DFT results

[r2SCAN+U+rVV10] monoclinic Ca₂Ni₃O₈ (C2/m): magnetization M = 0.0 μ_B/atom
[r2SCAN meta-GGA] B19 IrW (remark: −1.38 eV on another face): meta-GGA (r2SCAN) adsorption energy for *O = -0.81 eV
[DD-RSH-CAM with spin-orbit coupling] tetragonal AsBSi₂ (I4̄2d): calculated bandgap = 0.6 eV
[r2SCAN meta-GGA] tetragonal Cu₂O₂Sr (I4₁/amd): bulk modulus = 83 GPa
[r2SCAN+rVV10] monoclinic Au₂Br₁₁Cs₃ (P2₁/c): bulk modulus = 14 GPa
[RPBE] BaPtAuSn2 (P4/nmm) (remark: +1.32 eV on another face): ΔE_H* − ΔE_S* (RPBE) = 1.10 eV
[r2SCAN meta-GGA] FeNi5Al2 (Cmmm): magnetization M = 0.5 μ_B/atom
[r2SCAN meta-GGA] orthorhombic Ge₂LaPt₅(100) surface (Immm): surface energy per unit area = 1.2 J m⁻²
[r2SCANh] In32BP31 (P-43m): magnetization M = 0.0 μ_B/atom
[HSE06 hybrid DFT] monoclinic Au₂BaBi₂ (P2₁/m): calculated bandgap = 0.0 eV
[r2SCAN meta-GGA] hexagonal Al₃NZr₅(101̄0) surface (P6₃/mcm): vacuum work function = 4.5 eV
[r2SCAN meta-GGA] orthorhombic Pt₅TaTi₂(011) surface (Ibam): surface energy per unit area = 2.2 J m⁻²
[r2SCAN+rVV10] rhombohedral B₂S₄Sr (R3̄): shear modulus = 11 GPa, tensile modulus = 29 GPa
[r2SCAN meta-GGA] orthorhombic B₆Cr₂La (Immm): highest magnetic moment on any atom = 1.23 Bohr magnetons, saturation magnetization = 0.00 T, magnitude of the spin polarization at the Fermi level = 0.00 %
[r2SCAN meta-GGA] wolframite indium tantalate: mass per unit volume = 8.23 g/cm³, energy above the lowest-energy combination of other phases = -58 meV atom⁻¹, cohesive energy = 6.25 eV per atom
[r2SCAN+U] cubic CaCu₃O₄ (Pm3̄n): calculated V(dE_g/dV) = -0.06 eV, bandgap shift per unit pressure = 0.4 meV per GPa, calculated dE_g^dir/d ln V = -0.44 eV, relative change in magnetic moments Δm/m at ΔV/V = +1% = 0.10 %
[r2SCAN+rVV10] orthorhombic BrSZr (Pmmn): shear modulus = 29 GPa, tensile modulus = 68 GPa
[r2SCAN+rVV10] tetragonal ErTl₇ (P4/mmm): bulk modulus = 45 GPa
[r2SCAN meta-GGA] trigonal CrO₆TeY (P3̄1c): mass per unit volume = 5.49 g/cm³, energy above the lowest-energy combination of other phases = -15 meV atom⁻¹, cohesive energy = 5.34 eV per atom
[r2SCAN meta-GGA] rhombohedral LaLi₄P₂(0001) surface (R3̄m): surface energy per unit area = 0.6 J m⁻²
[r2SCAN meta-GGA] cubic Laves phase HfW₂(331) surface: vacuum work function = 3.8 eV
[r2SCAN+rVV10, against HSE06's band edges] tetragonal Al₂BiP (I4̄2d), Be-on-Al substitution (Be_Al): min(E_T − E_V, E_C − E_T) for the deepest defect level = 0.05 eV, depth of the impurity acceptor level above the top of the valence band = 0.05 eV
[r2SCANh] gamma-In2Se3 (P61): calculated bandgap = 2.1 eV; vs lab value: band gap = 2.0 eV (γ, approximate)
[r2SCAN meta-GGA] orthorhombic B₃KO₉Sr₄ (Ama2): separation between the STH level and the top of the valence band = 2.40 eV, E_ST(h⁺) = 1.13 eV